DFT results

compound  space group  case  theory  remark  result
MoInO4  P21/c  -  PET-OMat-S (machine-learned potential)  -  bulk modulus 150 GPa
Nb3WMo4  P4/mmm  -  DFT-PBEsol  -  density of states within about 0.4 eV of the Fermi level 0.578 states/eV per atom; shear modulus (Hill average) 98.53 GPa; Young's modulus (Hill average) 261.0 GPa; elastic constant C11 434.3 GPa; elastic constant C12 161.1 GPa; elastic constant C13 153.4 GPa
ZrTiPd14  P4/mmm  Va_Pd× (site 1 of 5), cell size N_atoms = 32  DFT (r2SCAN)  -  density of states within about 0.4 eV of the Fermi level 0.921 states/eV per atom
HfZr3S4Se4  P1  Va_Se× (site 4 of 4), 24 atoms per supercell, pure elements as reference  HSE06+D3(BJ)  doubtful: it includes the strain energy of another functional's geometry  formation energy 4.15 eV
Mg2Cr2O7 (110)  C2/m  film 9.9 angstroms in thickness  r²SCAN+rVV10  -  ionization energy 5.18 eV
LuHCl  -  Va_Cl× in a sheet, cell size N_atoms = 24  DFT (r2SCAN)  -  height between the outermost atoms 5.982 Å; mean outward shift of the defect site's first shell of neighbours -0.015 Å; largest shift of a host atom 0.076 Å
FeIr2Rh  I-4m2  (100) surface, 7.5 Å film  DFT (r2SCAN)  -  mean distance to the nearest neighbour 2.590 Å; distance between the film's outermost nuclei 5.692 Å; shortest distance between two atoms 2.561 Å
Ti4Co7Ge6  Im-3m  -  AM05  -  density of states within about 0.4 eV of the Fermi level 0.774 states/eV per atom
Ag4TiTe4  I-42m  Bi_Ti, site fraction 1/4  hybrid DFT (HSE06)  -  calculated widest gap near the Fermi level 1.522 eV; calculated gap between filled and empty levels 0.000 eV
Cs3AuO (cesium auride oxide)  P63/mmc  -  RS-DDH  -  calculated band gap 2.88 eV
Ba3MgY3Se8  R-3m  Se_i×, 30 atoms per supercell, pure elements as reference  MACE-MPA-0 (machine-learned potential)  -  formation energy 0.13 eV
CrCuAl  P4/nmm  Cd_Al, site fraction 1/8  DFT (r2SCAN)  -  substitution energy 1.64 eV